First-principles data

We ran r2SCAN+rVV10 on one Kr atom in porous methylated silica glass (SiCOH) containing two CH3 groups per three Si (modeled by Si27C18O45H54) (at rest in the lowest-energy site of one cell, centered 3.13 Å from the nearest atom of the pristine glass, shortest contact Kr–H 3.15 Å) (remark: the glass is a bond-switching model) and found that its Bader topological charge of Kr is 0.00 e, its maximum atomic displacement of the glass is 0.04 angstrom and its host strain energy is 0.00 eV.